Simulation summary

According to DFT-PBEsol, ordered Cd0.25Hg0.5Zn0.25S [Amm2] (under biaxial strain of +1.5% in the (100) plane) has a longest center-to-vertex distance in the S coordination polyhedron of 2.572 Å and a lattice strain perpendicular to the (100) planes of -1.478 %.
At the PET-OMat-S (machine-learned potential) level, Hf4Cr2CN [P-3m1] shows a heat of formation of -0.46 eV per atom.
At the SCAN level, PdPt3 [P4/mmm] shows a calculated band gap Eg of 0.00 eV.
According to DFT-PBE, the barium zirconium tin oxide Ba3Zr2SnO9 [P4/mmm] (under 4 GPa) has an effective mass of electrons of 0.44 m_0.